Simulation summary

crystal, space group, case, theory, remark, EA [eV], experimental value
(11-20)-oriented Cu2AlGaO4 surface, P-3m1, 7.4 Å thick, hybrid DFT (HSE06), -, 3.3, -
CdZnTe2, R3m, "(11-20) surface, 6.8 Å film", PW91, -, 3.6, -
LaLuO3, -, "slab cut parallel to the (11-20) plane, thickness: approx. 8 Å, indexing: ordered cell, substitution: Sc for outermost La", DFT (PBE), -, 2.3, -
(10-10)-oriented wurtzite SiC surface, -, "film thickness: 10.7 Å, termination: H", DFT (PBEsol), -, 2.4, -
(11-20)-oriented InYAl2N4 surface, P3m1, 8.5 Å thick, DFT (PBE), -, 3.0, -
(11-20)-oriented In2S3 surface, R-3, 9.7 Å thick, PBE+D3, -, 5.0, -
BNbO4, I41/amd, "(110) surface, 4.4 Å film", HSE06@PBE, -, 4.4, -
ZrTiN2Cl2, P2/m, "sheet, 1 layer", LDA+U, -, 5.7, -
(100)-oriented chalcostibite CuSbS2 surface, Pnma, 6.0 Å thick, DFT (r2SCAN), -, 4.8, CuSbS2 (Pnma): electron affinity = 3.43 eV (XPS)
BiSb3Se3Te3, Cm, "free-standing 2D crystal, number of layers: 1", LAK, doubtful, 3.9, -
SnZrF6, P2/c, "free-standing 2D crystal, number of layers: 1", PBE0@PBE, -, 1.0, -
(11-20)-oriented ordered Sn0.25Si0.25Ge0.5 surface, R3m, "film thickness: 8.2 Å, termination: H", WC, -, 3.5, -